Simulation summary

r2SCAN+rVV10 run on Na2DyHoTe4 (sodium dysprosium holmium telluride) in P2/m, No. 10 finished: formation energy from the elements = -1.6 eV per atom
r²SCAN run on YPtAgAu intermetallic in F-43m, No. 216 finished: electronic DOS at the Fermi energy = 0.32 per eV per atom
r²SCAN run on DyH2 in Fm-3m finished: real part of the relative permittivity at 633 nm = 2.8, imaginary part of the dielectric function at 633 nm = 0.34
r²SCAN run on Ni7SnP2 (nickel tin phosphide) in I4/mmm, No. 139 finished: mean atomic volume = 12 Å3/atom